## titanium vanadium oxide TiV$_{3}$O$_{8}$ (space group Cm, No. 8), -3.6% equibiaxial strain in (001)
WC results
net magnetic moment: 0.2 μB per atom

## GdAuSi2 (space group Immm)
PBE+U results
net magnetic moment: 0.0 μB per atom

## Cu1 Ge2 O5 Sn1 (space group P3m1, No. 156)
r2SCAN+rVV10 results
net magnetic moment: 0.0 μB per atom

## Ni-Ag-Cu compound NiAgCu$_{2}$ (space group P$\bar{3}$m1, No. 164)
WC results
remark: doubtful
net magnetic moment: 0.1 μB per atom

## BiVS4 (space group P-6m2), +1.2% uniaxial strain along [1-100]
PBE+D3(BJ) results
net magnetic moment: 0.1 μB per atom

## rutile-type MnF$_{2}$
LDA+U results
remark: not the ground state
net magnetic moment: 1.7 μB per atom

## FePt (space group Imm2), +5.4% shear strain between [100] and [010]
PBEsol results
net magnetic moment: 1.6 μB per atom
measured: unstrained FePt (L1_0, P4/mmm): saturation moment per atom 1.7 μB (approximate value, magnetometry)

## platinum cobalt nickel boride PtCoNi$_{2}$B$_{2}$ (space group Fmm2, No. 42)
MS2 results
net magnetic moment: 0.2 μB per atom